DFT results

| crystal | space group | case | method | quadrupole coupling eQVzz/h of ⁶⁹Ga [MHz] | net spin on the atom (in its Voronoi cell) [electrons] |
|---|---|---|---|---|---|
| wurtzite GaN | - | Li on the Ga site paired with Sc on the Ga site (Li(Ga)–Sc(Ga)), charge -1, spin 1/2, about C1 symmetry, nucleus: Ga with 4 N at 1.94 to 1.95 Å, 3.51 Å from the atom with the most spin | PBEsol on HSE06 geometries | 1.48 | -0.001 |
| beta-Ga2O3 | C2/m | C on the O site paired with C on the O site (C(O)–C(O)), charge +1, spin 1/2, on the O site with 3 Ga at a mean 1.91 Å and the O site with 3 Ga at a mean 1.91 Å, about Ci symmetry, nucleus: Ga with 3 O at 1.81 to 1.87 Å and 1 C at 1.97 Å, 1.97 Å from the atom with the most spin, mean of 2 alike | DD-PBE0 on HSE06 geometries | -18.8 | 0.086 |